Simulation summary

V2FePt3 (space group Cmmm), (131) surface, ending in V2FePt3 over V2FePt3 by r²SCAN → surface formation energy 2.09 J/m^2
V<sub>12</sub>CrSi<sub>3</sub> (space group No. 47), (100)-oriented surface, top layer half a layer of V, then V<sub>4</sub>CrSi by r²SCAN → work function φ 4.18 eV
Ca<sub>3</sub>Mo<sub>2</sub>O<sub>7</sub> (space group No. 9) by r2SCAN+U → V/N 12.7 Å³/atom
Sc6Mg3O (space group R-3m), (10-11) surface, ending in O over ScMg2 and, on the other side, ending in ScMg2 over 2 Sc by r²SCAN → mean specific surface energy 0.97 J/m^2, mean surface stress (f<sub>xx</sub> + f<sub>yy</sub>)/2 (tension positive) 0.0 N/m